| compound | space group | case | functional | remark | top zone-centre optical mode [cm-1] |
|---|---|---|---|---|---|
| CaCoF6 | R-3m | - | PBEsol | doubtful; without LO-TO splitting | 622 |
| Co4NiCu | P3m1 | - | PET-OMat-S (machine-learned potential) | without LO-TO splitting | 279 |
| Mn2Fe3AlS8 | R-3m | - | PET-OMat-S (machine-learned potential) | without LO-TO splitting | 385 |
| VRuGa | P6_3/mmc | - | HSE06 | without LO-TO splitting | 277 |
| Ga6PAs5 | R3 | - | GFN1-xTB (tight binding) | without LO-TO splitting | 297 |
| Fe2Pd5 | Immm | - | EAM (force field) | without LO-TO splitting | 229 |
| SnZnSe2 | P4/mmm | - | PBEsol | without LO-TO splitting | 145 |
| MgSc2Se4 | I-4 | - | PBEsol | without LO-TO splitting | 296 |
| FeCoNi | Pnma | - | PBEsol | without LO-TO splitting | 295 |
| Hg2Zn3S4Te | R3m | - | PET-OMAD-S (machine-learned potential) | without LO-TO splitting | 329 |
| SrGa2 | P6/mmm | +1.5% uniaxial strain along [1-100] | PBEsol+D3(BJ) | without LO-TO splitting | 234 |
| Pb2CuO2ClBr | I4mm | - | MACE-MPA-0 (machine-learned potential) | without LO-TO splitting | 451 |